crystal & symmetry & system & theory & result & experiment \\
\hline
intermetallic TiNbRu$_{2}$ & Fm-3m & - & DFT (r2SCAN) & mass density 9.42 g cm⁻³; decomposition energy (negative if stable) 43 meV/atom; cohesive energy 6.46 eV atom⁻¹; density of states at the Fermi energy 0.84 per eV per atom & - \\
NaHfReH$_{6}$ (sodium hafnium rhenium hydride) & F-43m & - & DFT (r2SCAN) & mass density 8.59 g cm⁻³; decomposition energy (negative if stable) 11 meV/atom; cohesive energy 3.56 eV atom⁻¹ & - \\
Ba$_{2}$SbI & P6$_{3}$/mmc & - & r2SCAN+rVV10 & mass density 4.76 g cm⁻³; cohesive energy 3.83 eV atom⁻¹ & - \\
Rb$_{2}$Ni$_{3}$S$_{4}$ (rubidium nickel sulfide) & Fmmm & - & r2SCAN+rVV10 & mass density 4.06 g cm⁻³; decomposition energy (negative if stable) -79 meV/atom; cohesive energy 4.07 eV atom⁻¹ & - \\
CaPdBN & P4/nmm & - & DFT (r2SCAN) & mass density 5.28 g cm⁻³; decomposition energy (negative if stable) 12 meV/atom; cohesive energy 5.33 eV atom⁻¹; density of states at the Fermi energy 0.09 per eV per atom & - \\
Sr$_{2}$CaC$_{3}$S & P2$_{1}$/m & spin polarisation off & DFT (r2SCAN) & mass density 3.44 g cm⁻³ & - \\
intermetallic RhPb$_{2}$ & Fm-3m & - & DFT (r2SCAN) & mass density 11.88 g cm⁻³; decomposition energy (negative if stable) 26 meV/atom; cohesive energy 3.79 eV atom⁻¹; density of states at the Fermi energy 0.49 per eV per atom & - \\
intermetallic Hf$_{3}$Ni$_{4}$Bi$_{4}$ & P-43m & - & DFT (r2SCAN) & mass density 11.43 g cm⁻³; cohesive energy 4.58 eV atom⁻¹ & - \\
InTe & F-43m & - & r2SCAN+rVV10 & mass density 4.82 g cm⁻³; decomposition energy (negative if stable) 340 meV/atom; cohesive energy 2.67 eV atom⁻¹; density of states at the Fermi energy 0.91 per eV per atom & InTe (I4/mcm): density = 6.29 g/cm³ (298 K) \\
BaRh$_{2}$Ge$_{2}$ (barium rhodium germanide) & I4/mmm & - & DFT (r2SCAN) & mass density 7.58 g cm⁻³; cohesive energy 4.96 eV atom⁻¹; density of states at the Fermi energy 0.22 per eV per atom & - \\
AgInSnS$_{4}$ (silver indium tin sulfide) & Imma & - & DFT (r2SCAN) & mass density 4.92 g cm⁻³; decomposition energy (negative if stable) -22 meV/atom; cohesive energy 3.47 eV atom⁻¹ & AgInSnS4 (cubic, Fd-3m): density = 4.91 g/cm³ \\
ThNI & P4/nmm & - & r2SCAN+rVV10 & mass density 7.92 g cm⁻³; decomposition energy (negative if stable) -370 meV/atom; cohesive energy 6.26 eV atom⁻¹ & - \\
TiNbO$_{3}$N & Imm2 & - & DFT (r2SCAN) & mass density 4.58 g cm⁻³; decomposition energy (negative if stable) 65 meV/atom; cohesive energy 6.66 eV atom⁻¹ & - \\
HfMoC$_{2}$ (hafnium molybdenum carbide) & R-3m & - & DFT (r2SCAN) & mass density 10.98 g cm⁻³; decomposition energy (negative if stable) 96 meV/atom; density of states at the Fermi energy 0.30 per eV per atom & - \\
Tl2Ba2CuO6 & I4/mmm & - & DFT (r2SCAN) & mass density 7.95 g cm⁻³; cohesive energy 4.25 eV atom⁻¹; density of states at the Fermi energy 0.06 per eV per atom & density = 8.06 g/cm³ \\
MoP (molybdenum phosphide) & P6$_{3}$/mmc & - & DFT (r2SCAN) & mass density 7.29 g cm⁻³; cohesive energy 5.16 eV atom⁻¹; density of states at the Fermi energy 0.43 per eV per atom & MoP (P-6m2): density = 7.34 g/cm³ \\
Y$_{2}$AsO$_{4}$(N$_{3}$) & P-1 & - & r2SCAN+rVV10 & mass density 4.12 g cm⁻³ & - \\
Li$_{8}$Sb$_{3}$ (lithium antimonide) & Immm & - & r2SCAN+rVV10 & mass density 3.40 g cm⁻³; decomposition energy (negative if stable) 25 meV/atom; cohesive energy 2.63 eV atom⁻¹; density of states at the Fermi energy 0.29 per eV per atom & - \\
Cs$_{2}$VOF$_{5}$ & I4mm & - & DFT (PBEsol) & mass density 3.98 g cm⁻³ & - \\
Cd$_{4}$GeI$_{4}$ & I-4 & - & r2SCAN+rVV10 & mass density 5.06 g cm⁻³; decomposition energy (negative if stable) 103 meV/atom; cohesive energy 2.06 eV atom⁻¹ & - \\
Na$_{2}$Ti$_{3}$O$_{7}$ (sodium titanium oxide) & P2$_{1}$/m & - & r2SCAN+rVV10 & mass density 3.49 g cm⁻³; decomposition energy (negative if stable) 15 meV/atom; cohesive energy 6.14 eV atom⁻¹ & density = 3.507 g/cm³ \\
La$_{2}$FePdO$_{6}$ (lanthanum iron palladium oxide) & C2/m & - & DFT (r2SCAN) & mass density 7.07 g cm⁻³; decomposition energy (negative if stable) 42 meV/atom; cohesive energy 5.82 eV atom⁻¹ & - \\
SnPo & R-3m & - & r2SCAN+rVV10 & mass density 7.65 g cm⁻³; decomposition energy (negative if stable) 5 meV/atom; cohesive energy 3.11 eV atom⁻¹; density of states at the Fermi energy 0.07 per eV per atom & - \\
ZnGaAl & Cmcm & - & DFT (r2SCAN) & mass density 5.37 g cm⁻³; cohesive energy 2.49 eV atom⁻¹; density of states at the Fermi energy 0.381 per eV per atom & - \\